Calculated properties

Formula	System	Method	Interatomic distance of the newly created Ga-Sb bond in the reaction product [Å]	Interatomic distance of the newly created C-In bond in the reaction product [Å]
clean InSb(110) surface	reaction Ga(CH3)3(g) → Ga(CH3)2* + CH3* (dissociative adsorption; Ga(CH3)2 goes to the Sb atom and CH3 to the In atom) at two bonded surface atoms (bare In and bare Sb), lateral cell area of 1.80 nm²	r2SCAN+rVV10	2.61	2.18